The initial uptake of tricarbonyl(trimethylenemethane)ruthenium after the inhibitor hexanethiol (100 Pa; a layer with a one-molecule gap in each cell wherever it stays) on TiN(100) (bare) versus OH-terminated a-SiO2 at 4.1 per nm² (precursor pressure of 10 Pa) was studied in transition-state theory on optB88-vdW//r2SCAN+rVV10 (no better than guessing on published processes) (remark: r2SCAN+rVV10 missed its lab check on sticking probabilities; first steps on ideal surfaces, not a film's selectivity; one patch of a glass that a learned potential made; the limits are for a further step that takes 1 s or no time; the reference surface relaxed to a lower form; the slab has a lower form; this approach missed its lab check on selectivity; uptake on TiN(100) is rough), where its lower bound on log₁₀(r_TiN(100)/r_SiO2) at 150 °C equals -29.8, its lower bound on log₁₀(r_TiN(100)/r_SiO2) at 250 °C equals -24.4, its lower bound on log₁₀(r_TiN(100)/r_SiO2) at 350 °C equals -20.6, its upper bound of the log10 uptake-rate ratio of TiN(100) to SiO2 at 150 °C equals -22.1, its upper bound of the log10 uptake-rate ratio of TiN(100) to SiO2 at 250 °C equals -15.9 and its upper bound of the log10 uptake-rate ratio of TiN(100) to SiO2 at 350 °C equals -11.4.